Simulation summary

Compound, Symmetry, System, Theory, Remark, Oxygen-17 hyperfine interaction tensor eigenvalue closest to zero [MHz], Oxygen-17 hyperfine interaction tensor eigenvalue with the middle absolute value [MHz], ¹⁷O A-tensor eigenvalue of largest magnitude [MHz], Core contribution to the ¹⁷O Fermi contact term [MHz]
low quartz (SiO₂), -, "F_{O}–Hᵢ complex, charge +1, spin 1/2, about C1 symmetry, nucleus: O with 2 Si at 1.61 to 1.62 Å, 2.27 Å from the atom with the most spin", HSE, this charge is never the stable one, -9.95, -10.0, -26.9, 4.10
HfO₂, Pca2₁, "point defect C_{O}, charge -1, spin 1/2, on the O site with 4 Hf at a mean 2.18 Å, about C1 symmetry, nucleus: O with 3 Hf at 2.02 to 2.16 Å, 2.84 Å from the atom with the most spin", HSE, the electron may be partly the host's own, -3.67, -3.79, -11.2, 1.81
sapphire (Al₂O₃), -, "point defect Sb_{Al}, charge +1, spin 1/2, about C3 symmetry, nucleus: O with 3 Al at 1.89 to 2.03 Å and 1 Sb at 2.11 Å, 2.11 Å from the atom with the most spin, mean of 3 alike", HSE, this charge is never the stable one, -21.0, -21.1, -44.6, 5.90